Computed values

Within HSE06@PBE, In2B2N3P in Pmm2 (at 2 GPa) is found to have a calculated band gap of 1.35 eV.